First-principles data

LAK on r2SCAN geometries gives an O atom (bonded to 4 In at 2.08 to 2.27 Å) in a-In–Ga–Zn–O with cation ratio In:Ga:Zn = 3:1:2 (quenched structure 7, no defects) (remark: such values missed their lab check; a learned potential made the glass) a nuclear quadrupole coupling constant C_Q of ¹⁷O of 4.12 MHz.

DFT (r2SCAN) predicts that an O atom (bonded to 2 In and 2 Zn; 2.45 Å from the defect) at an O vacancy holding one H (charge -1; as H on metal; the missing O was bonded to 2 In and 2 Zn; nearest metals Zn at 2.0 Å, Zn at 2.1 Å, In at 2.1 Å, In at 2.3 Å and In at 3.7 Å) in a-In–Ga–Zn–O with cation ratio In:Ga:Zn = 5:1:6 (remark: such values missed their lab check; a learned potential made the glass; metals trap two of the electrons, and in HSE06 such forms are almost never as stable as charge +1; includes a lasting rearrangement of the glass) has a nuclear quadrupole coupling constant C_Q of ¹⁷O of -3.36 MHz and an EFG asymmetry parameter η of 0.52.

HSE06 on r2SCAN geometries predicts that an O atom (bonded to 3 In and 1 Ga; 3.06 Å from the defect) at an O vacancy (charge 0; the missing O was bonded to 3 In and 1 Ga; nearest metals Ga at 1.4 Å, In at 1.8 Å, In at 2.3 Å, In at 2.9 Å and Ga at 3.7 Å) in amorphous In-Ga-Zn oxide (In:Ga:Zn = 3:2:1) (remark: such values missed their lab check; a learned potential made the glass; the structure isn't a minimum in HSE06) has a nuclear quadrupole coupling constant C_Q of ¹⁷O of 2.97 MHz.

HSE06 on r2SCAN geometries gives an O atom (bonded to 2 In and 1 Ga; 3.35 Å from the defect) at interstitial H (charge +1; as a hydroxyl; nearest metals In at 2.6 Å, In at 2.6 Å, In at 3.0 Å, Ga at 3.0 Å and Zn at 3.3 Å) in InGaZnO4 (amorphous, low density, 4.75 g/cm³) (remark: such values missed their lab check; a learned potential made the glass) a nuclear quadrupole coupling constant C_Q of ¹⁷O of 4.69 MHz.

LAK on r2SCAN geometries gives an O atom (bonded to 1 In and 3 Zn; 3.80 Å from the defect) at an O vacancy holding two H (charge 0; as two H on metals; the missing O was bonded to 4 Zn; nearest metals Zn at 1.9 Å, Zn at 2.0 Å, Zn at 2.1 Å, Zn at 2.1 Å and Zn at 3.7 Å) in a-In–Ga–Zn–O with cation ratio In:Ga:Zn = 1:1:4 (remark: such values missed their lab check; a learned potential made the glass; includes a lasting rearrangement of the glass) a nuclear quadrupole coupling constant C_Q of ¹⁷O of -2.84 MHz.

HSE06 on r2SCAN geometries predicts that an O atom (bonded to 3 In; to 4 In without the defect; 1.88 Å from the defect) at interstitial H (charge -1; as a hydroxyl; nearest metals In at 2.4 Å, In at 2.5 Å, In at 2.6 Å, In at 2.9 Å and In at 3.1 Å) in a-In–Ga–Zn–O with cation ratio In:Ga:Zn = 10:1:1 (remark: such values missed their lab check; a learned potential made the glass; it may ionize in a larger cell; metals trap two of the electrons, and in HSE06 such forms are almost never as stable as charge +1) has a nuclear quadrupole coupling constant C_Q of ¹⁷O of 1.94 MHz.

DFT (r2SCAN) predicts that an O atom (bonded to 3 In; 3.22 Å from the defect) at interstitial H (charge +1; as a hydroxyl; nearest metals Ga at 2.3 Å, Ga at 2.3 Å, Zn at 2.7 Å, In at 2.8 Å and Zn at 3.0 Å) in a-In–Ga–Zn–O with cation ratio In:Ga:Zn = 2:1:2 (remark: such values missed their lab check; a learned potential made the glass; the sign means little, as η is near 1) has a nuclear quadrupole coupling constant C_Q of ¹⁷O of 4.05 MHz and an EFG asymmetry parameter η of 0.93.

LAK on r2SCAN geometries gives an O atom (bonded to 3 In at 2.04 to 2.15 Å) in In-Zn-O in the amorphous phase (In:Zn at. ratio 2:1) (quenched structure 1, no defects) (remark: such values missed their lab check; a learned potential made the glass) a nuclear quadrupole coupling constant C_Q of ¹⁷O of 4.20 MHz.

DFT (r2SCAN) predicts that an O atom (bonded to 1 In, 1 Ga and 1 Zn at 1.83 to 2.09 Å) (the lower in coupling of 2 such) in a-In–Ga–Zn–O with cation ratio In:Ga:Zn = 1:3:6 (quenched structure 4, no defects) (remark: such values missed their lab check; a learned potential made the glass) has a nuclear quadrupole coupling constant C_Q of ¹⁷O of 4.55 MHz and an EFG asymmetry parameter η of 0.19.

LAK on r2SCAN geometries predicts that an O atom (neighbours Ga at 1.84 Å (which has 4 O), Zn at 1.95 Å (4 O), Zn at 1.95 Å (4 O), Zn at 2.41 Å (4 O); 2.58 Å from the defect) at an O vacancy holding one H (charge +1; as H on metal; the missing O was bonded to 1 In and 2 Zn; nearest metals Zn at 1.8 Å, Zn at 1.9 Å, In at 2.8 Å, Zn at 2.8 Å and Zn at 3.3 Å) in a-In–Ga–Zn–O with cation ratio In:Ga:Zn = 1:1:2 (remark: such values missed their lab check; a learned potential made the glass) has a nuclear quadrupole coupling constant C_Q of ¹⁷O of 3.30 MHz and an EFG asymmetry parameter η of 0.61.

r2SCAN with semicore states predicts that an O atom (bonded to 1 In, 1 Ga and 1 Zn at 1.85 to 2.15 Å) in amorphous In-Ga-Zn oxide (In:Ga:Zn = 4:1:1) (defect-free, quenched sample 2) (remark: such values missed their lab check; a learned potential made the glass) has a nuclear quadrupole coupling constant C_Q of ¹⁷O of 4.69 MHz.

DFT (r2SCAN) gives an O atom (bonded to 3 Ga; 3.23 Å from the defect) at an O vacancy (charge 0; the missing O was bonded to 2 Ga and 1 Zn; nearest metals Ga at 1.4 Å, Zn at 1.8 Å, Ga at 2.1 Å, Ga at 3.3 Å and Zn at 3.3 Å) in amorphous Ga-Zn oxide (Ga:Zn = 1:1) (remark: such values missed their lab check; a learned potential made the glass) a nuclear quadrupole coupling constant C_Q of ¹⁷O of 5.51 MHz and an EFG asymmetry parameter η of 0.53.

HSE06 on r2SCAN geometries predicts that an O atom (bonded to 2 In and 2 Ga at 1.87 to 2.48 Å) in a-In–Ga–Zn–O with cation ratio In:Ga:Zn = 1:2:1 (quenched structure 1, no defects) (remark: such values missed their lab check; a learned potential made the glass) has a nuclear quadrupole coupling constant C_Q of ¹⁷O of 2.83 MHz.

LAK on r2SCAN geometries predicts that an O atom (bonded to 3 Ga; 3.43 Å from the defect) at an O vacancy (charge +2; the missing O was bonded to 3 Ga; nearest metals Ga at 2.6 Å, Ga at 2.8 Å, Ga at 2.8 Å, Ga at 3.0 Å and Ga at 3.2 Å) in Ga2O3 (amorphous) (remark: such values missed their lab check; a learned potential made the glass) has a nuclear quadrupole coupling constant C_Q of ¹⁷O of 5.36 MHz.

HSE06 on r2SCAN geometries predicts that an O atom (bonded to 2 In and 2 Zn; 2.74 Å from the defect) at an O vacancy (charge +2; the missing O was bonded to 2 In and 1 Zn; nearest metals In at 2.2 Å, Zn at 2.4 Å, In at 2.4 Å, In at 3.1 Å and Zn at 3.2 Å) in amorphous In-Ga-Zn oxide (In:Ga:Zn = 2:1:1) (remark: such values missed their lab check; a learned potential made the glass) has a nuclear quadrupole coupling constant C_Q of ¹⁷O of -3.20 MHz.

HSE06 on r2SCAN geometries predicts that an O atom (bonded to 2 Ga and 1 Zn; 2.87 Å from the defect) at an O vacancy (charge 0; the missing O was bonded to 1 Ga and 3 Zn; nearest metals Zn at 1.4 Å, Ga at 1.6 Å, Zn at 2.0 Å, Zn at 2.0 Å and Ga at 3.1 Å) in a-In–Ga–Zn–O with cation ratio In:Ga:Zn = 1:3:2 (remark: such values missed their lab check; a learned potential made the glass) has a nuclear quadrupole coupling constant C_Q of ¹⁷O of 3.63 MHz.

DFT (r2SCAN) predicts that an O atom (bonded to 2 In and 1 Zn; to 3 In and 1 Zn without the defect; 3.91 Å from the defect) at an O vacancy (charge +2; the missing O was bonded to 3 In and 1 Zn; nearest metals In at 2.1 Å, Zn at 2.5 Å, In at 2.6 Å, In at 2.6 Å and In at 3.5 Å) in In-Zn-O in the amorphous phase (In:Zn at. ratio 1:1) (remark: such values missed their lab check; a learned potential made the glass; includes a lasting rearrangement of the glass) has a nuclear quadrupole coupling constant C_Q of ¹⁷O of 3.12 MHz and an EFG asymmetry parameter η of 0.24.

LAK on r2SCAN geometries gives an O atom (bonded to 1 Ga and 2 Zn; 3.33 Å from the defect) at an O vacancy holding two H (charge 0; as two H on metals; the missing O was bonded to 3 In; nearest metals In at 1.9 Å, In at 2.2 Å, In at 2.3 Å, Zn at 2.9 Å and Zn at 3.2 Å) in a-In–Ga–Zn–O with cation ratio In:Ga:Zn = 4:2:3 (remark: such values missed their lab check; a learned potential made the glass; the sign means little, as η is near 1) a nuclear quadrupole coupling constant C_Q of ¹⁷O of 3.85 MHz.

DFT (r2SCAN) gives an O atom (bonded to 3 In and 1 Ga; 3.87 Å from the defect) at interstitial H (charge -1; as H on metal; nearest metals In at 1.9 Å, In at 2.0 Å, In at 2.2 Å, Zn at 2.9 Å and Ga at 3.2 Å) in amorphous In-Ga-Zn oxide (In:Ga:Zn = 2:2:1) (remark: such values missed their lab check; a learned potential made the glass; usually not the lowest form at this charge) a nuclear quadrupole coupling constant C_Q of ¹⁷O of -3.10 MHz and an EFG asymmetry parameter η of 0.17.

LAK on r2SCAN geometries gives an O atom (bonded to 3 Ga; 3.98 Å from the defect) at interstitial H (charge +1; as a hydroxyl; nearest metals Ga at 2.3 Å, Ga at 2.4 Å, Zn at 2.4 Å, Ga at 2.7 Å and Ga at 2.8 Å) in Ga-Zn-O in the amorphous phase (Ga:Zn at. ratio 5:1) (remark: such values missed their lab check; a learned potential made the glass) a nuclear quadrupole coupling constant C_Q of ¹⁷O of 5.21 MHz.

HSE06 on r2SCAN geometries gives an O atom (bonded to 3 In and 1 Ga; 3.64 Å from the defect) at interstitial H (charge -1; as H on metal; nearest metals Ga at 1.7 Å, In at 2.0 Å, In at 2.7 Å, Ga at 3.0 Å and In at 3.6 Å) in amorphous In-Ga oxide (In:Ga = 1:1) (remark: such values missed their lab check; a learned potential made the glass; usually not the lowest form at this charge) a nuclear quadrupole coupling constant C_Q of ¹⁷O of -2.71 MHz.

LAK on r2SCAN geometries predicts that an O atom (bonded to 3 In; 3.15 Å from the defect) at an O vacancy (charge 0; the missing O was bonded to 2 In and 1 Ga; nearest metals In at 1.7 Å, In at 1.7 Å, Ga at 2.6 Å, Ga at 3.1 Å and Ga at 3.3 Å) in amorphous In-Ga oxide (In:Ga = 2:1) (remark: such values missed their lab check; a learned potential made the glass; it may ionize in a larger cell) has a nuclear quadrupole coupling constant C_Q of ¹⁷O of 3.50 MHz.

DFT (r2SCAN) gives an O atom (bonded to 3 Ga; 3.37 Å from the defect) at interstitial H (charge +1; as a hydroxyl; nearest metals Ga at 2.3 Å, Ga at 2.6 Å, Ga at 2.6 Å, Ga at 2.7 Å and Ga at 2.9 Å) in In-Ga-O in the amorphous phase (In:Ga at. ratio 1:5) (remark: such values missed their lab check; a learned potential made the glass) a nuclear quadrupole coupling constant C_Q of ¹⁷O of 3.92 MHz and an EFG asymmetry parameter η of 0.50.